Simulation summary

Calculations on orthorhombic intermetallic Mg₆Pt₅Ga [Immm, no. 71] with r2SCAN yield an unscreened Drude plasma energy of 5.82 eV, an unscreened plasma energy (minimum over polarisation directions) of 4.74 eV, a first (lowest) plasmon energy of 13.82 eV, a plasmonic quality factor −ε1/ε2 at 633 nm of 0.73, a percentage of solar radiation absorbed by an opaque slab of 29 % and a daylight transmittance of a 10 nm film of 30 %.

With r2SCAN, we obtain for tetragonal intermetallic Zr₂NbPt₉ [P4/mmm, no. 123] a D(EF) of 0.47 per eV per atom.